Computed values

When GeZr2O6 (space group Immm) (on the lattice of HfZr2O6) is calculated with revPBE, the CBM effective mass is 0.53 m_e. We ran LAK on Hf₅C₂N₃ (space group R3̄m) and found that its heat of formation is -1.59 eV/atom.